Computed values

formula, space group, system, theory, remark, result
tetragonal ZrTi₂V, P4/mmm, -, DFT (r2SCAN), "metallic, and in good metals electrons carry most of the heat", bulk over shear modulus 2.18; longitudinal sound speed 5.63 km/s; transverse sound speed 3.00 km/s; mean sound speed 3.35 km/s; Debye temperature 379 K; minimum lattice thermal conductivity 0.93 W/(m K)
orthorhombic Nb₆Mo₅Si, Immm, -, DFT (r2SCAN), -, width of hyperbolic range 0.00 eV; mean interband ε2 from 800 to 2500 nm 59
Na3NpBr6, P21/c, 237Np Mössbauer spectrum, DFT (r2SCAN), -, isomer shift against NpAl2 (Np) 29 mm/s
trigonal IrSeCl, P3m1, -, hybrid DFT (HSE06), -, calculated band gap 2.6 eV
orthorhombic YRuRh, Imma, -, DFT (r2SCAN), -, permittivity at 633 nm (ε1) -11; permittivity at 633 nm (ε2) 32
InHfS2, P3m1, -, r2SCAN+rVV10, -, colour CIELAB (L*) 58; colour CIELAB (a*) 23; colour CIELAB (b*) -16; colour CIELAB (C*) 28
cubic NdCu₃Ru₄O₁₂, Im-3, -, DFT (r2SCAN), "metallic, and in good metals electrons carry most of the heat", bulk over shear modulus 2.59; longitudinal sound speed 6.94 km/s; transverse sound speed 3.50 km/s; mean sound speed 3.93 km/s; Debye temperature 536 K; minimum lattice thermal conductivity 1.6 W/(m K)
orthorhombic Ti₂Mn₂Sn, Cmmm, -, DFT (r2SCAN), -, mean Bader charge (Ti) 1.09 e; mean Bader charge (Mn) -0.66 e; mean Bader charge (Sn) -0.87 e